First-principles data

HSE06-D3(BJ) on r²SCAN+rVV10 geometries predicts that a vertical heterostructure of bottom WS₂ (AbA), middle MoS₂ (BcB) and top WS₂ (AbA) monolayers (sites lettered from the bottom, anions in capitals, strained to a common lattice) (remark: not checked against measurements) has a Δφ (electrostatic potential in vacuum, above minus below) of 0.0 mV and a P_2D (out of plane, positive upward) of 0.000 pC/m.
rev-vdW-DF2 predicts that a parallel bilayer of InSe in AbbA BccB stacking (under a vertical pressure of 1 GPa, sites lettered from the bottom, anions in capitals) (remark: not checked against measurements) has a Δφ (electrostatic potential in vacuum, above minus below) of -11.9 mV, an interlayer shear mode frequency in the rigid-layer approximation of 16.4 cm⁻¹, an out-of-plane rigid-layer mode frequency of 29.2 cm⁻¹ and an average electrostatic potential at the top-layer atoms relative to the bottom-layer atoms of -12.9 mV.
HSE06-D3(BJ) on r²SCAN+rVV10 geometries predicts that a 6-layer stack of MoS2 in AbA BcB CaC AbA BcB CaC stacking (sites lettered from the bottom, anions in capitals) (remark: not checked against measurements) has a Δφ (electrostatic potential in vacuum, above minus below) of -255.7 mV and a P_2D (out of plane, positive upward) of -2.264 pC/m.
optB86b-vdW gives a van der Waals bilayer of WSSe in AbA BcB registry with the S sides of its two S-W-Se layers facing each other (sites lettered from the bottom, anions in capitals) (remark: not checked against measurements) a Δφ (electrostatic potential in vacuum, above minus below) of -68.4 mV, an interlayer shear mode frequency in the rigid-layer approximation of 16.2 cm⁻¹, an out-of-plane rigid-layer mode frequency of 27.3 cm⁻¹, a splitting between the two highest valence bands at K of 73 meV and an average electrostatic potential at the top-layer atoms relative to the bottom-layer atoms of -67.5 mV.
HSE06-D3(BJ) on r²SCAN+rVV10 geometries gives the AbA BaB AbA BaB AbA stacking polytype of 5-layer WS₂ (sites lettered from the bottom, anions in capitals) (remark: not checked against measurements) a Δφ (electrostatic potential in vacuum, above minus below) of 0.0 mV and a P_2D (out of plane, positive upward) of 0.000 pC/m.
HSE06-D3(BJ) on r²SCAN+rVV10 geometries gives a 5-layer stack of BN in Ab Ba Ac Ba Ab stacking (sites lettered from the bottom, anions in capitals) (remark: not checked against measurements) a Δφ (electrostatic potential in vacuum, above minus below) of 0.0 mV and a P_2D (out of plane, positive upward) of 0.000 pC/m.
rev-vdW-DF2 gives a parallel bilayer of WSe2 in AbA BcB stacking (at +1% biaxial strain, sites lettered from the bottom, anions in capitals) (remark: not checked against measurements) a Δφ (electrostatic potential in vacuum, above minus below) of -57.3 mV, an interlayer shear mode frequency in the rigid-layer approximation of 15.1 cm⁻¹, an out-of-plane rigid-layer mode frequency of 25.6 cm⁻¹, a splitting between the two highest valence bands at K of 66 meV and an average electrostatic potential at the top-layer atoms relative to the bottom-layer atoms of -55.5 mV.
rev-vdW-DF2 gives a bilayer heterostructure of H-MoSTe atop WSe₂ (stacking sequence AbA BaB, S-Mo-Te with S at the interface) (sites lettered from the bottom, anions in capitals, strained to a common lattice) (remark: not checked against measurements) a Δφ (electrostatic potential in vacuum, above minus below) of 1342.3 mV, an interlayer shear mode frequency in the rigid-layer approximation of 15.8 cm⁻¹ and an out-of-plane rigid-layer mode frequency of 29.8 cm⁻¹.
optB86b-vdW predicts that monolayer SnSe₂ on monolayer HfSe₂ in antiparallel AbC AcB stacking (sites lettered from the bottom, anions in capitals, strained to a common lattice) (remark: not checked against measurements) has a Δφ (electrostatic potential in vacuum, above minus below) of 33.6 mV, an interlayer shear mode frequency in the rigid-layer approximation of 14.2 cm⁻¹ and an out-of-plane rigid-layer mode frequency of 27.4 cm⁻¹.
optB86b-vdW gives a parallel bilayer of CdI2-type CaCl2 on InSe in AbbA AbC stacking (sites lettered from the bottom, anions in capitals, strained to a common lattice) (remark: not checked against measurements) a Δφ (electrostatic potential in vacuum, above minus below) of 79.3 mV.
rev-vdW-DF2 gives a parallel bilayer of PtS2 on H-MoTe2 in AbA CaB stacking (sites lettered from the bottom, anions in capitals, strained to a common lattice) (remark: not checked against measurements) a Δφ (electrostatic potential in vacuum, above minus below) of -277.4 mV, an interlayer shear mode frequency in the rigid-layer approximation of 16.2 cm⁻¹ and an out-of-plane rigid-layer mode frequency of 27.2 cm⁻¹.
HSE06-D3(BJ) on r²SCAN+rVV10 geometries gives monolayer HfSe₂ on monolayer ZrSe₂ in antiparallel AbC BaC stacking (sites lettered from the bottom, anions in capitals, strained to a common lattice) (remark: not checked against measurements) a Δφ (electrostatic potential in vacuum, above minus below) of -34.0 mV.